Calculated properties

α-cristobalite SiO2(101) with 2.4 OSiMe3 and 2.4 OH per nm², band of the antisymmetric C-H stretch of CH3 bonded to Si (5 modes per cell) at the reacting site after the step O-H* + HfCl4 → O-HfCl3* + HCl, 1.6 nm² cell
functional: DFT (PBEsol)
remark: not checked against measurements; one of several forms of this termination; the product may have lower forms
infrared intensity per cell for polarization perpendicular to the surface: 0.5 km/mol